Computed values

Task: estimate the GGA-PBE result for the (11-20) face of Al2InSb3 (space group P3m1) (9.0 Å slab).
Answer: ionization potential 4.78 eV